## monoclinic O2Zr (space group #14), substitutional Hf impurity at the Zr site neighboring a substitutional Mg impurity at the Zr site, charge -1, spin 1/2, about C1 symmetry, nucleus: Zr with 7 O at 2.03 to 2.25 Å, 2.2 Å from the atom with the most spin
PBEsol on HSE06 geometries results
remark: this charge is never the stable one; the isotropic part lacks core polarization
axial hyperfine parameter b of ⁹¹Zr (defined by A∥ = a + 2b): 0.44 MHz

## ordered Hf0.5Zr0.5O2 (space group #7), substitutional Ga impurity at the Hf site neighboring a substitutional Ta impurity at the Hf site, polar orthorhombic phase, Hf and Zr in alternate (001) planes, charge +1, spin 1/2, about C1 symmetry, nucleus: Zr with 7 O at 2.01 to 2.35 Å, 2.35 Å from the atom with the most spin
r2SCAN on HSE06 geometries results
remark: a lower, rearranged state exists; the isotropic part lacks core polarization; in a test radical the isotropic part was over 25% off the all-electron value
axial hyperfine parameter b of ⁹¹Zr (defined by A∥ = a + 2b): -0.46 MHz